Calculated properties

1. ZrSSe/SnS2 van der Waals bilayer in AbC CbA stacking, upper ZrSSe layer with Se facing SnS2, S facing vacuum and Zr in between, site order bottom to top, uppercase = anion, coherently strained layers: DFT (LDA) (remark: not checked against measurements) energy referenced to the AbC AcB stacking order 62.86 meV per unit cell, perpendicular distance between facing atomic planes of neighbouring layers 3.525 angstrom, Δφ (electrostatic potential in vacuum, above minus below) -62.8 mV